formula & symmetry & system & functional & remark & result \\
\hline
LaYTa$_2$O$_8$ & #3 & Cl substitutional on O (site 1 of 4), 12.5% Cl-doped & vdW-DF-C09 & - & net spin moment of the cell 1 μB; largest spin moment on one atom 0.596 μB \\
LiBr (lithium bromide) & #139 & Te substitutional on Br, (001)-oriented, in-plane biaxial strain of +2%, 1 of 16 sites doped & revPBE & - & net spin moment of the cell 1 μB; largest spin moment on one atom 0.658 μB \\
Co$_2$PtNi & #47 & neutral C interstitial, 32-atom host supercell & GGA-PBEsol & doubtful & net spin moment of the cell 34.23 μB \\
GeSiN$_2$O & #8 & Al substitutional on Si, 1 in every 6 substituted & GGA-PBE & - & net spin moment of the cell 0.998 μB; largest spin moment on one atom 0.158 μB \\
wurtzite aluminum arsenide & - & neutral Al-on-As antisite, 36-atom host supercell & GGA-PBE & doubtful & net spin moment of the cell 0.499 μB; largest spin moment on one atom 0.047 μB \\
NaCrSe2 & R-3m & Mg substituting for Cr, 25% Mg & r²SCAN+rVV10 & doubtful: the moment doesn't fit the electron count, so bands are partly filled on this k-mesh & net spin moment of the cell 8.418 μB; largest spin moment on one atom 2.925 μB \\
CdZnSeTe & #160 & Al substitutional on Zn, 25% Al-doped & r²SCAN & doubtful & net spin moment of the cell 0.177 μB; largest spin moment on one atom 0.019 μB \\
willemite-II silicon nitride & - & neutral N self-interstitial, 28-atom host supercell & LDA & - & net spin moment of the cell 0.969 μB; largest spin moment on one atom 0.410 μB \\
B$_6$As (boron subarsenide) & #166 & Te substitutional on As, 1 in every 4 substituted & GGA-PBE & doubtful & net spin moment of the cell 0.257 μB; largest spin moment on one atom 0.061 μB \\
Ba$_2$LaNbO$_6$ & #12 & neutral La vacancy, 40-atom host supercell & r²SCAN+D3(BJ)-ATM & - & net spin moment of the cell 3 μB; largest spin moment on one atom 0.597 μB \\
LiNbO3-type lithium tantalate & - & neutral Li self-interstitial, 40-atom host supercell & GGA-PBE & doubtful & net spin moment of the cell 0.200 μB; largest spin moment on one atom 0.020 μB \\
CuAlCr4S8 & I-4m2 & Sb substituting for S (next to 3 Cr and 1 Cu), 1 in 16 & GGA-PBE & - & net spin moment of the cell 22.99 μB; largest spin moment on one atom 2.921 μB \\
SnSi$_7$C$_8$ & #156 & In substitutional on Si (site 5 of 7), 14.3% In-doped & GGA-PBEsol & doubtful & net spin moment of the cell 0.129 μB; largest spin moment on one atom 0.062 μB \\
TiRuO$_4$ & #65 & Ta substitutional on Ti, 1 in every 4 substituted & HSEsol & - & net spin moment of the cell 7 μB; largest spin moment on one atom 1.066 μB \\
NiPtF6 & R-3 & neutral Ni vacancy, 32-atom cell & WC & - & net spin moment of the cell 7.999 μB; largest spin moment on one atom 1.644 μB \\
InGa$_3$N$_4$ & #38 & neutral In vacancy, -0.5% biaxial strain in the (010) plane (cubic {110}), 32-atom supercell & PBE+D3 & - & net spin moment of the cell 3 μB; largest spin moment on one atom 0.621 μB \\
MgZnSn2O6 & R3 & neutral Zn-on-Sn antisite (site 2 of 2), 40-atom cell & LDA & - & net spin moment of the cell 1.999 μB; largest spin moment on one atom 0.173 μB \\
WMoTe4 & P-6m2 & V substituting for W, 1 in 4 & rev-vdW-DF2 & doubtful: the moment doesn't fit the electron count, so bands are partly filled on this k-mesh & net spin moment of the cell 0.607 μB; largest spin moment on one atom 0.317 μB \\
wurtzite AlN & P63mc & neutral Al vacancy, 36-atom cell & LDA & - & net spin moment of the cell 3 μB; largest spin moment on one atom 0.527 μB \\
Al$_2$CS & #160 & neutral Al vacancy (3-fold site), 28-atom host supercell & SCAN & - & net spin moment of the cell 3 μB; largest spin moment on one atom 0.380 μB \\
Zr$_3$GeO$_8$ & #121 & Nb substitutional on Zr (4-fold site), 1 in every 6 substituted & GGA-PBEsol & - & net spin moment of the cell 1 μB; largest spin moment on one atom 0.689 μB \\
GaAl$_5$N$_6$ & #8 & neutral Al self-interstitial, 36-atom host supercell & AM05 & - & net spin moment of the cell 1 μB; largest spin moment on one atom 0.109 μB \\
ZrSnS$_4$ & #10 & P substitutional on S (next to 2 Sn and 1 Zr), 6.25% P-doped & r²SCAN & - & net spin moment of the cell 1 μB; largest spin moment on one atom 0.320 μB \\
TaNbO5 & Pm & neutral Ta vacancy, 28-atom cell & GGA-PBEsol & doubtful: the moment doesn't fit the electron count, so bands are partly filled on this k-mesh & net spin moment of the cell 4.561 μB; largest spin moment on one atom 0.891 μB \\
InGaSeTe & #156 & N substitutional on Se (next to 3 In), 1 in every 8 substituted & PBE+D3(BJ) & doubtful & net spin moment of the cell 0.334 μB; largest spin moment on one atom 0.059 μB \\
α-chromia & - & neutral O self-interstitial, 40-atom host supercell & PW91 & - & net spin moment of the cell 0.000 μB; largest spin moment on one atom 2.589 μB \\
In$_3$GaAl$_2$Sb$_6$ & #156 & neutral In vacancy (site 1 of 3), 36-atom host supercell & GGA-PBEsol & doubtful: the moment doesn't fit the electron count, so bands are partly filled on this k-mesh & net spin moment of the cell 0.535 μB; largest spin moment on one atom 0.032 μB \\
Ba$_2$HfZrO$_6$ & #123 & P substitutional on O (next to 2 Zr), 1 in every 18 substituted & r²SCAN & - & net spin moment of the cell 1 μB; largest spin moment on one atom 0.335 μB \\
Ga$_3$V$_3$N$_8$ & #6 & C substitutional on N (site 3 of 8), 1 in every 16 substituted & LDA & - & net spin moment of the cell 0.995 μB; largest spin moment on one atom 0.584 μB \\
SbBr$_3$ (antimony tribromide) & #12 & Te substitutional on Br (site 2 of 2), 1 in every 24 substituted & SCAN & - & net spin moment of the cell 1 μB; largest spin moment on one atom 0.452 μB \\
SnGe$_{15}$ & #156 & neutral Ge vacancy (site 4 of 15), 48-atom host supercell & AM05 & doubtful & net spin moment of the cell 0.151 μB; largest spin moment on one atom 0.018 μB \\
CdBe$_3$SSe$_3$ & #160 & I substitutional on S, 1 in every 4 substituted & r²SCAN & doubtful & net spin moment of the cell 0.199 μB; largest spin moment on one atom 0.007 μB \\